| Compound | Symmetry | System | Theory | Remark | Formation energy [eV/atom] |
|---|---|---|---|---|---|
| scandium titanium arsenide Sc$_2$TiAs$_3$ | I4/mmm, #139 | - | SevenNet-0 (machine-learned potential) | - | -1.17 |
| CaMgSbI | R-3m | sheet, 1 layer | r²SCAN+D3(BJ)-ATM+SOC | - | -1.31 |
| Al2Ge2O7 | Fd-3m | - | TPSS | doubtful: it includes the strain energy of another functional's geometry | -1.99 |
| Sc5BiTe4 | Immm | - | HSE | doubtful: it includes the strain energy of another functional's geometry | -1.17 |
| palladium gold phosphide Pd$_3$AuP$_8$ | R-3, #148 | - | r²SCAN | - | -0.32 |
| CuAsO4 | I41md | - | GGA-PBEsol | - | -0.91 |
| AlCuSSe | Ama2, #40 | - | r²SCAN | - | -0.81 |
| titanium nickel phosphide Ti$_2$NiP | P2$_1$/m, #11 | - | r²SCAN+rVV10 | doubtful: it includes the strain energy of another functional's geometry | -0.96 |
| Zr-Fe-Cu compound Zr$_3$Fe$_2$Cu | P4/mmm, #123 | - | PET-OMat-S (machine-learned potential) | - | -0.19 |
| SrPtIn | P-62m | - | HSE | doubtful: it includes the strain energy of another functional's geometry | -0.82 |
| θ-Ga$_2$Cu | - | - | HSE | doubtful: it includes the strain energy of another functional's geometry | -0.09 |
| La$_8$N$_2$P$_4$BiSb | Amm2, #38 | - | r²SCAN | doubtful: it includes the strain energy of another functional's geometry | -1.63 |
| Ni-Cu-Sn compound Ni$_3$CuSn$_3$ | Cm, #8 | - | r²SCAN | - | -0.05 |
| Zr-Ta-Rh compound Zr$_2$Ta$_2$Rh | I4/mmm, #139 | - | HSE | doubtful: it includes the strain energy of another functional's geometry | -0.38 |
| CoSb$_2$F$_{12}$ (cobalt(II) hexafluoroantimonate) | P-1, #2 | free-standing 2D crystal, 1-layer-thick film | GAM | doubtful: it includes the strain energy of another functional's geometry | -2.29 |
| tantalum vanadium chromium carbide Ta$_8$VCrC$_8$ | P4/m, #83 | - | GAM | doubtful: it includes the strain energy of another functional's geometry | -0.08 |